Simulation summary

Crystal & Symmetry & System & Functional & Remark & Calculated band gap [eV] & experiment \\
\hline
MoCr(1 1 0) & Pm$\bar{3}$m & d$_{slab}$ = 8.4 Å & HSE12s & - & 0.0 & - \\
ZrTaC$_2$(0 1 0) & Pmmn & d$_{slab}$ = 6.8 Å & HSE06 hybrid DFT & - & 0.0 & - \\
Ti$_4$Ga$_5$Sn(1 1 0) & P4/m & d$_{slab}$ = 9.0 Å & HSE06 hybrid DFT & - & 0.0 & - \\
Po & Pm-3m & (311) surface, 6.0 Å film & r2SCAN meta-GGA & - & 0.0 & bulk Po (Pm-3m): band gap 0 eV (metallic, no gap) \\
SrNiAl$_2$(11$\bar{2}$0) & R3m & d$_{slab}$ = 6.3 Å & r2SCAN meta-GGA & - & 0.0 & - \\
LaPd$_4$Sn$_6$ & I$\bar{4}$2m & - & HSE06 hybrid DFT & - & 0.0 & - \\
Sc6CN2 & C2/m & (100) surface, 13.7 Å film & HSE06 hybrid DFT & - & 0.0 & - \\
In$_2$Ga$_2$SSe$_3$ & Pm & - & DFT-LDA & - & 0.5 & - \\
NaAgC$_2$(1 1 0) & P4/mmm & d$_{slab}$ = 13.1 Å & HSE06 hybrid DFT & - & 2.6 & - \\
SmRh2B2C & I4/mmm & - & HSE06 hybrid DFT & - & 0.0 & - \\
Cs2Ga2As2O & C2/m & (110) surface, 11.4 Å film & r2SCAN+D4 & - & 1.6 & - \\
Ge$_2$PtS$_2$Te$_2$ & C2/m & nanosheet, 3-layer stack & rVV10 & - & 0.2 & - \\
Cu2ZnSiS4 & Pmn21 & - & HSE06 hybrid DFT & - & 2.7 & optical gap 3.25 eV (orthorhombic wurtz-stannite, optical band edge) \\
Pt$_4$S$_5$Te$_3$ & Pm & nanosheet, 2-layer stack & HSE06+D3(BJ) & doubtful & 0.2 & - \\
ZrTa2AlC4 & P1 & - & r2SCAN meta-GGA & - & 0.0 & - \\
Ti6C3O2 & C2/m & (110) surface, 13.0 Å film & TM & - & 0.0 & - \\
Cu$_4$Zn$_4$Al & I4/mmm & - & r2SCAN+D4 & - & 0.0 & - \\
Th2Ge & I4/mcm & - & HSE06 hybrid DFT & - & 0.0 & - \\
IrNiSi4 & R-3m & (11-20) surface, 3.9 Å film & r2SCAN meta-GGA & - & 0.0 & - \\
Sc$_2$In$_2$GaN$_5$ & C2/m & - & HSE12+SOC & - & 2.9 & - \\
ScInSe$_2$ & R$\bar{3}$m & - & revTPSS & doubtful: the gap is so narrow that the bands may be crossed or inverted & 0.1 & - \\
PbSnS$_2$(10$\bar{1}$0) & P$\bar{3}$m1 & d$_{slab}$ = 11.9 Å & HSE06 hybrid DFT & doubtful: the cells may differ in a second way, such as a distortion that only some of them made, so their differences needn't come from the stated change & 1.4 & bulk PbSnS2 (Pnma): optical gap 1.05 eV \\
Cu$_2$HfSe$_3$ & P2$_1$/m & nanosheet, 1-layer & HISS+SOC & - & 1.4 & - \\
Pt2B & Pnnm & - & DFT (PBEsol) & - & 0.0 & - \\